## Al8C2S5O3 (space group P1)
DFT (PBEsol) results
remark: doubtful: the cell and its end members may not have kept one structure
mixing enthalpy with respect to Cmc21 Al4CO4 and Cmc21 Al4CS4: 62.30 meV atom⁻¹